Simulation summary

HSE06 hybrid DFT predicts that ordered ZrI1.5Br0.5 (Pmn2_1, no. 31) has a calculated band gap of 0.79 eV.
r2SCAN+rVV10 gives Rb3C6H2 (R-3m, no. 166) a least plasma energy over polarisations of 0.72 eV, a share of sunlight that a flat surface absorbs of 57 %, a plasmonic quality −ε1/ε2 at 1064 nm of 4.30, a reflectance at 1064 nm of 62 %, a transmittance of daylight through a film 10 nm thick of 97 % and a contrast of the reflectance between polarisations at 1064 nm of 86 points.